Computed values

At the transition-state theory on optB88-vdW//r2SCAN+rVV10 level, the reaction [C7H8N]* + MoCl5 → Cl* + [C7H8N]MoCl4 at a full inhibitor layer of p-toluidine (bound by toluidine → C7H8N* + ½ H2; 5.6 per nm²) on bare TiN(100) surface (1.78 nm² periodic slab, gas held at 10 Pa) (remark: not checked against measurements; from a constrained structure, not a true saddle; the adsorbed precursor is ionized, so this holds only at about one per cell; the final products' energy is unknown; with estimated vibrations) shows a log10 of the net rate per site in s⁻¹ at 250 °C, ignoring competing reactions of -69.7, a log10 of the net rate per site in s⁻¹ at 400 °C, ignoring competing reactions of -54.6 and a log10 of the net rate per site in s⁻¹ at 550 °C, ignoring competing reactions of -45.1.
At the transition-state theory on ωB97M-V//r2SCAN+rVV10 level, tetrakis(dimethylamido)hafnium adsorbed on a full inhibitor layer of butanethiol (bound by BuSH + OH* → C4H9S* + H2O; 5.8 per nm²), less one molecule per cell, on (0001) facet of hexagonal La₂O₃ bearing 10.0 hydroxyl (OH) groups per square nanometer (simulation cell cross-section 1.20 nm²) (remark: not checked against measurements; the slab has a lower form; the surface has many forms, and lower ones may exist; with estimated vibrations) shows a log10 of the rate coefficient for molecular desorption in s⁻¹ at 150 °C of 9.9, a log10 of the rate coefficient for molecular desorption in s⁻¹ at 250 °C of 11.7 and a log10 of the rate coefficient for molecular desorption in s⁻¹ at 350 °C of 12.8.
According to transition-state theory on HSE06-D3(BJ)//r2SCAN+rVV10, the reaction MoF6 → MoF5* + F* at a full inhibitor layer of ethanol (bound by EtOH + OH* → C2H5O* + H2O; 5.4 per nm²) on amorphous Al2O3 with 7.2 OH per nm² (1.11 nm² cell, gas at 10 Pa) (remark: not checked against measurements; one patch of a glass that a learned potential made; the slab has a lower form; with estimated vibrations) has a log10 of the forward rate constant from the adsorbed state (s⁻¹) at 400 °C of 4.1.
At the transition-state theory on rev-vdW-DF2//r2SCAN+rVV10 level, the reaction Co(CO)2* + H2 → CoH(CO)2* + H* (with that H on an atom that held the fragment) on methylated amorphous SiO2 (a model of SiOCH), with 2.8 Si-CH3 and 1.4 OH per nm², carrying the product of O-H* + CoCp(CO)2 → O-Co(CO)2* + CpH (1.45 nm² periodic slab, gas held at 10 Pa) (remark: not checked against measurements; one patch of a glass that a learned potential made; the slab may have a lower form; with estimated vibrations) shows a log10 of the forward rate constant from the adsorbed state (s⁻¹) at 250 °C of 8.8.